Computed values

Calculations on AlCo<sub>2</sub>AgTe<sub>4</sub> (space group I-42m) with DFT-PBEsol (remark: not the ground state; doubtful: the cell is unstable against strain in DFT) yield a bulk modulus B<sub>0</sub> of 67 GPa.
With DFT-PBEsol, we obtain for Zn2SSe (space group R3m) a lowest ω<sub>opt</sub>(Γ) (< 0 if imaginary) of 60.86 1/cm, an average ε<sub>∞</sub> of 6.726 and a zero-frequency electronic refractive index (directional average) of 2.593.